Calculated properties

β-silicon nitride, Au-on-Si substitution, total magnetic moment 2 μB for q = +1 and 1 μB for q = 0 / DFT (r2SCAN) (remark: the spin is unsure) / configuration-coordinate difference ΔQ between the q = +1 and q = 0 equilibrium geometries 1.00 amu^½ Å / largest atom displacement on changing charge state, +1/0 0.08 angstrom
4H-silicon carbide, Ir at an interstitial site, total magnetic moment 0 μB for q = +1 and 1 μB for q = 0 / hybrid DFT (HSE06) / configuration-coordinate difference ΔQ between the q = +1 and q = 0 equilibrium geometries 3.30 amu^½ Å / largest atom displacement on changing charge state, +1/0 0.40 angstrom
monoclinic InGaZnO4 (IGZO) (P2/m, monoclinic), complex formed by an O vacancy defect and a N-on-O substitution, ordered cations, O-site coordination 2 Ga + 2 Zn (2.03 Å mean) and 3 In + 1 Zn (2.12 Å mean), magnetic moment 0 μB at charge +3 and 1 μB at charge +2 / HISS (remark: one charge is never the lowest (negative U); the pair isn't bound at some charges) / configuration-coordinate difference ΔQ between the q = +3 and q = +2 equilibrium geometries 9.84 amu^½ Å / largest atom displacement on changing charge state, +3/+2 1.71 angstrom
Si (silicon), complex formed by Ni at an interstitial site and a S substitutional, M_tot = 0 μ_B at q = 0, M_tot = 1 μ_B at q = -1, metastable state at q = 0 / HISS (remark: it has rearranged away from the named sites) / configuration-coordinate difference ΔQ between the q = 0 and q = -1 equilibrium geometries 1.50 amu^½ Å / largest atom displacement on changing charge state, 0/-1 0.11 angstrom
β-Ga2O3 (C2/m), C on O's site, on the O site with 3 Ga neighbours at a mean 1.91 Å, net spin 1 μB at charge +3 and 0 μB at charge +2, in a metastable form at charge +2 / HISS (remark: it has rearranged away from the named sites; one charge is never the lowest (negative U)) / configuration-coordinate difference ΔQ between the q = +3 and q = +2 equilibrium geometries 4.60 amu^½ Å / largest atom displacement on changing charge state, +3/+2 0.36 angstrom
alpha-quartz SiO2 (P3221), interstitial F next to interstitial H, net spin 1 μB at charge -1 and 0 μB at charge -2 / HISS (remark: one charge is never the lowest (negative U); the pair isn't bound at some charges) / configuration-coordinate difference ΔQ between the q = -1 and q = -2 equilibrium geometries 4.27 amu^½ Å / largest atom displacement on changing charge state, -1/-2 0.45 angstrom
monoclinic hafnium oxide (P21/c, monoclinic), Ta at an interstitial site, total magnetic moment 1 μB for q = +2 and 0 μB for q = +1 / DFT (r2SCAN) / configuration-coordinate difference ΔQ between the q = +2 and q = +1 equilibrium geometries 2.48 amu^½ Å / largest atom displacement on changing charge state, +2/+1 0.13 angstrom
Ge (germanium), Bi–vacancy pair, total magnetic moment 2 μB for q = -1 and 1 μB for q = -2 / DFT (r2SCAN) (remark: the spin is unsure; depends on the cell's size) / configuration-coordinate difference ΔQ between the q = -1 and q = -2 equilibrium geometries 2.50 amu^½ Å / largest atom displacement on changing charge state, -1/-2 0.13 angstrom
an O vacancy near the interface of amorphous Al2O3 on amorphous In3GaZn2O8, 1.4 Å into the amorphous In3GaZn2O8 from interface 2, at a site bonded to 1 Ga + 2 In + 1 Zn / hybrid DFT (HSE06) (remark: one site in one model; the glass itself may hold the carrier; not converged with the cell's size; a lower structure may be missing; this method missed its lab check; includes rebonding) / configuration-coordinate difference ΔQ between the +2 and 0 charge states 24.4 amu^½ Å
wurtzite GaN (P63mc), interstitial Rh, net spin 1 μB at charge 0 and 0 μB at charge -1, in a metastable form at charge 0 / HISS / configuration-coordinate difference ΔQ between the q = 0 and q = -1 equilibrium geometries 4.49 amu^½ Å / largest atom displacement on changing charge state, 0/-1 0.35 angstrom
HfZrO4 (Pc), Pt on Hf's site, net spin 1 μB at charge -1 and 0 μB at charge -2, in a metastable form at charge -2 / HISS / configuration-coordinate difference ΔQ between the q = -1 and q = -2 equilibrium geometries 4.07 amu^½ Å / largest atom displacement on changing charge state, -1/-2 0.64 angstrom
α-alumina, Cd-on-Al substitution, total magnetic moment 2 μB for q = +1 and 1 μB for q = 0 / HISS / configuration-coordinate difference ΔQ between the q = +1 and q = 0 equilibrium geometries 2.38 amu^½ Å / largest atom displacement on changing charge state, +1/0 0.17 angstrom
H interstitial near the amorphous HfO2/amorphous InGa3Zn2O8 interface, depth of 3.3 Å in amorphous InGa3Zn2O8 from interface 2, 1 O neighbor(s) in charge state +1, 1 O neighbor(s) in charge state -1 / hybrid DFT (HSE06) (remark: one site in one model; one charge is only metastable; the glass itself may hold the carrier; includes a wider rearrangement of the stack; the H stays a proton, with its electrons on the stack's own atoms; not converged with the cell's size; its depth differs with its charge; this method missed its lab check; includes rebonding) / configuration-coordinate difference ΔQ between the +1 and -1 charge states 25.1 amu^½ Å
N vacancy in the near-interface region of SiO2 on polar-face GaN, 1.3-Å depth in GaN relative to interface 1, (0001) (Ga-polar) GaN face adjoining SiO2, bonded to 4 Ga atoms / hybrid DFT (HSE06) (remark: one site in one model; the defect moves or rebonds away from this site; includes a wider rearrangement of the stack; not converged with the cell's size; this method missed its lab check; includes rebonding) / configuration-coordinate difference ΔQ between the +3 and +1 charge states 16.8 amu^½ Å